{"compound": "rhombohedral ordered Zr0.5Ti0.5S2", "space_group": "R-3m", "method": "LAK", "density of states within about 0.2 eV of the Fermi level [states/eV per atom]": 0.311}
{"compound": "orthorhombic Mo2Pt3Pd", "space_group": "Pmm2", "method": "PBEsol", "density of states within about 0.2 eV of the Fermi level [states/eV per atom]": 0.611}
{"compound": "monoclinic RuNi3Ge3Si", "space_group": "Pm", "system": "(001) in-plane biaxial strain of +2.4%", "method": "r2SCAN+rVV10", "density of states within about 0.2 eV of the Fermi level [states/eV per atom]": 0.284}
{"compound": "tetragonal YbHfWO6", "space_group": "P4mm", "method": "PBEsol", "remark": "4f levels left out", "density of states within about 0.2 eV of the Fermi level [states/eV per atom]": 0.690}
{"compound": "tetragonal MnFeCo", "space_group": "I4mm", "system": "-3% [110] uniaxial strain, lateral dimensions fixed", "method": "BLYP", "remark": "doubtful", "density of states within about 0.2 eV of the Fermi level [states/eV per atom]": 1.565, "mean Fermi velocity [10⁵ m/s]": 2.494, "spin polarisation near the Fermi level [%]": -28.85, "largest spin moment on one atom [μB]": 1.847, "energy relative to the unstrained cell [meV/atom]": 7.212, "uniaxial stress, positive in tension [GPa]": -6.810}
{"compound": "hexagonal InSn", "space_group": "P63/mmc", "method": "WC", "density of states within about 0.2 eV of the Fermi level [states/eV per atom]": 0.494}
{"compound": "rhombohedral Ta4C3", "space_group": "R3m", "method": "PBE", "density of states within about 0.2 eV of the Fermi level [states/eV per atom]": 0.246}
{"compound": "hexagonal SbPbS2", "space_group": "P63/mmc", "method": "r2SCAN+rVV10", "density of states within about 0.2 eV of the Fermi level [states/eV per atom]": 0.301}
{"compound": "tetragonal copper cobalt germanium sulfide", "space_group": "I-42m", "method": "PBE", "remark": "not the ground state", "density of states within about 0.2 eV of the Fermi level [states/eV per atom]": 0.432, "spin polarisation near the Fermi level [%]": -46.94, "largest spin moment on one atom [μB]": 1.822}
{"compound": "tetragonal Au2Al5", "space_group": "I4/mmm", "system": "at 8 GPa", "method": "PBE", "density of states within about 0.2 eV of the Fermi level [states/eV per atom]": 0.327}
{"compound": "α-titanium", "space_group": "P63/mmc", "method": "WC", "density of states within about 0.2 eV of the Fermi level [states/eV per atom]": 1.109, "mean Fermi velocity [10⁵ m/s]": 2.679}
{"compound": "trigonal SnSi4C", "space_group": "P3m1", "system": "(0001) in-plane biaxial strain of -0.8%", "method": "SCAN", "density of states within about 0.2 eV of the Fermi level [states/eV per atom]": 0.188}
{"compound": "orthorhombic ordered Hf0.5Ti0.5WMo", "space_group": "Imm2", "method": "TPSS", "density of states within about 0.2 eV of the Fermi level [states/eV per atom]": 0.483}
{"compound": "rhombohedral ordered W0.5Mo0.5", "space_group": "R-3m", "method": "PBEsol", "remark": "doubtful: the k-mesh, or the interpolation on it, may be too coarse", "density of states within about 0.2 eV of the Fermi level [states/eV per atom]": 0.776, "mean Fermi velocity [10⁵ m/s]": 6.762}
{"compound": "ErZn5", "space_group": "P6/mmm", "system": "-1.5% uniaxial strain along [0001], other dimensions held", "method": "PBE", "remark": "doubtful: the cells may be in different spin or electronic states, so their differences needn't come from the stated change", "density of states within about 0.2 eV of the Fermi level [states/eV per atom]": 1.099, "spin polarisation near the Fermi level [%]": -69.51, "largest spin moment on one atom [μB]": 2.484, "energy relative to the unstrained cell [meV/atom]": -6.655, "uniaxial stress, positive in tension [GPa]": -1.980}
{"compound": "VNbS4", "system": "free-standing 2D crystal, uniaxial strain εxx = -2%, x ∥ shortest lattice vector", "method": "LDA", "density of states within about 0.2 eV of the Fermi level [states/eV per atom]": 0.893, "largest spin moment on one atom [μB]": 0.000}
{"compound": "tetragonal BaCuRuAs2", "space_group": "I-4m2", "method": "r2SCAN", "density of states within about 0.2 eV of the Fermi level [states/eV per atom]": 0.666}
{"compound": "ZrTaN2", "space_group": "P-6m2", "method": "LDA", "density of states within about 0.2 eV of the Fermi level [states/eV per atom]": 0.353, "mean Fermi velocity [10⁵ m/s]": 4.620}
{"compound": "Co2AgCu2", "space_group": "R-3m", "method": "PW91", "density of states within about 0.2 eV of the Fermi level [states/eV per atom]": 0.545, "spin polarisation near the Fermi level [%]": -45.76, "largest spin moment on one atom [μB]": 1.690}
{"compound": "orthorhombic ordered TiGa0.5Al0.5", "space_group": "Cmmm", "method": "PBEsol", "density of states within about 0.2 eV of the Fermi level [states/eV per atom]": 0.863, "mean Fermi velocity [10⁵ m/s]": 3.204}
{"compound": "cubic SrNbO3", "method": "r2SCAN", "density of states within about 0.2 eV of the Fermi level [states/eV per atom]": 0.247}
{"compound": "tetragonal NaSnP", "space_group": "P4/nmm", "method": "PBEsol", "density of states within about 0.2 eV of the Fermi level [states/eV per atom]": 0.462, "elastic constant C11 [GPa]": 29.87, "elastic constant C12 [GPa]": 32.60, "elastic constant C13 [GPa]": 34.55, "elastic constant C33 [GPa]": 38.21, "elastic constant C44 [GPa]": 3.54}
{"compound": "rhombohedral ZrW3TiC5", "space_group": "R3m", "system": "(0001) in-plane biaxial strain of +2.4%", "method": "PBEsol", "density of states within about 0.2 eV of the Fermi level [states/eV per atom]": 0.400, "mean in-plane stress, positive in tension [GPa]": 12.02}
{"compound": "hexagonal ScTaSbP", "space_group": "P-6m2", "system": "uniaxial strain ε = +2.4% along [1-100]", "method": "PBEsol", "density of states within about 0.2 eV of the Fermi level [states/eV per atom]": 0.396, "energy relative to the unstrained cell [meV/atom]": 3.288, "uniaxial stress, positive in tension [GPa]": 2.376}